DFT results

formula	symmetry	system	functional	remark	result
HfTaC2	#166	sulfur interstitial defect	r2SCAN	with one C atom pushed out of its site	relaxation volume Ω_rel of an interstitial sulfur atom 22.2 Å³
Ba2Ru7O18	#2	sulfur interstitial defect	r2SCAN	-	relaxation volume Ω_rel of an interstitial sulfur atom 24.4 Å³; change in total magnetic moment of the cell on adding one S atom 2.01 μB
Ti3Ga2N	#213	sulfur interstitial defect	r2SCAN	with one N atom pushed out of its site	relaxation volume Ω_rel of an interstitial sulfur atom 24.8 Å³
Zr2BN	#63	sulfur interstitial defect	r2SCAN	-	relaxation volume Ω_rel of an interstitial sulfur atom 16.7 Å³; change in total magnetic moment of the cell on adding one S atom 0.00 μB
NiZnSb	#216	sulfur interstitial defect	r2SCAN	-	relaxation volume Ω_rel of an interstitial sulfur atom 31.8 Å³; change in total magnetic moment of the cell on adding one S atom 0.00 μB
YSi3	#139	sulfur interstitial defect	r2SCAN	-	relaxation volume Ω_rel of an interstitial sulfur atom 25.0 Å³; change in total magnetic moment of the cell on adding one S atom 0.00 μB
L12 ScAl3	#221	sulfur interstitial defect	r2SCAN	-	relaxation volume Ω_rel of an interstitial sulfur atom 22.7 Å³; change in total magnetic moment of the cell on adding one S atom 0.00 μB
Ti2Ge3Si	#51	sulfur interstitial defect	r2SCAN	-	relaxation volume Ω_rel of an interstitial sulfur atom 33.7 Å³; change in total magnetic moment of the cell on adding one S atom 0.00 μB
Y4CoGa12	#229	sulfur interstitial defect	r2SCAN	-	relaxation volume Ω_rel of an interstitial sulfur atom 28.8 Å³; change in total magnetic moment of the cell on adding one S atom 0.00 μB
Ti7SiN8	#225	sulfur interstitial defect	r2SCAN	-	relaxation volume Ω_rel of an interstitial sulfur atom 24.9 Å³; change in total magnetic moment of the cell on adding one S atom 0.00 μB
Zr2Ti2GaC3	#194	sulfur interstitial defect	r2SCAN	with one Ga atom pushed out of its site	relaxation volume Ω_rel of an interstitial sulfur atom 3.8 Å³
GaGe2Sb	#122	sulfur interstitial defect	r2SCAN+rVV10	-	relaxation volume Ω_rel of an interstitial sulfur atom 23.9 Å³; change in total magnetic moment of the cell on adding one S atom 0.00 μB
Ni5Ge3	C2/c	interstitial S	r2SCAN	-	relaxation volume Ω_rel of an interstitial sulfur atom 19.1 Å³; change in total magnetic moment of the cell on adding one S atom 0.00 μB
Ti5VC6	#12	sulfur interstitial defect	r2SCAN	with one C atom pushed out of its site	relaxation volume Ω_rel of an interstitial sulfur atom 17.1 Å³
Ca4Pd3Cu	#25	sulfur interstitial defect	r2SCAN	with one Cu atom pushed out of its site	relaxation volume Ω_rel of an interstitial sulfur atom 7.5 Å³
Hf3MoC4	#166	sulfur interstitial defect	r2SCAN	with one C atom pushed out of its site	relaxation volume Ω_rel of an interstitial sulfur atom 26.3 Å³